First-principles data

compound  symmetry  case  theory  remark  result
Ni5In2Sn  No. 65  -  r2SCAN  -  mean interatomic distance between tin and its 12 nearest neighbouring atoms 2.761 angstrom
wolframite-type gallium niobate(001) surface  -  9.9 Å thick  TM  doubtful: it includes the strain energy of another functional's geometry  surface energy per unit area 1.45 J m⁻²
TiNb2TaC4  No. 123  Mo_Ta, on 1 of 4 sublattice sites  LDA  -  density of electronic states g(E) within roughly 0.4 eV on either side of the Fermi level 0.355 states/eV per atom
Ge3Sb2SeTe5  Cm  neutral Ge vacancy (site 1 of 3), 33-atom cell  vdW-DF-cx  -  density of electronic states g(E) within roughly 0.4 eV on either side of the Fermi level 0.290 states/eV per atom
Y4ZnC2Bi  P-6m2  -  PBEsol  -  density of electronic states g(E) within roughly 0.4 eV on either side of the Fermi level 0.614 states/eV per atom
ScZr2Au6  C2/m  neutral Sc-on-Au antisite (next to 5 Au, 3 Sc and 2 Zr), 27-atom cell, from the pure elements  PET-OMAD-S (machine-learned potential)  -  E_form 0.79 eV
Ca3Ga2O6  No. 139  -  HSE06  -  calculated smallest valence-to-conduction band gap at the same k-point 4.170 eV
Li2ZnSiS4(100) surface  No. 82  11.1 Å thick  HSE06  -  average nearest-neighbour interatomic distance 2.207 angstrom; z_max − z_min of the slab's atomic positions 11.06 angstrom; minimum nearest-neighbour distance 2.074 angstrom
ZrCo2Ni4  -  film with its surfaces parallel to the (101) planes, ca. 11 Å thick, in the ordered crystal's own setting, outermost Ni sites occupied by Au  r2SCAN  doubtful: the cell isn't fully relaxed  density of electronic states g(E) within roughly 0.2 eV on either side of the Fermi level 0.737 states/eV per atom; spin polarization near EF -36.52 %; maximum atom-resolved spin moment 1.968 μ_B
PtAg2Cu4(11-20) surface  No. 160  6.8 Å thick  HSE06  -  density of electronic states g(E) within roughly 0.2 eV on either side of the Fermi level 0.304 states/eV per atom
SiGe  P-6m2  neutral Ge vacancy (site 1 of 3), 36-atom cell  SCAN  doubtful: the moment doesn't fit the electron count, so bands are partly filled on this k-mesh  cell spin magnetic moment 1.375 μ_B; maximum atom-resolved spin moment 0.123 μ_B
Mg3Y3Au2Cu(10-10) surface  No. 189  6.5 Å thick  WC  -  vacuum work function 2.57 eV